First-principles data

| Formula | Method | Interatomic distance from aluminum to the silicon atom of the leaving ligand in the reactant [Å] | Total Wiberg-Mayer bond order to the dissociating ligand | k_rel (relaxed force constant) of the bond undergoing dissociation [N/m] | net charge on the dissociating ligand in the undissociated reactant from Bader analysis [e] | Unrelaxed electronic dissociation energy [kJ mol⁻¹] |
|---|---|---|---|---|---|---|
| gas-phase reaction Al(SiH3)Cl2 → AlCl2 + SiH3 | PBE0-D3(BJ) | 2.430 | 0.94 | 141 | -0.55 | 293 |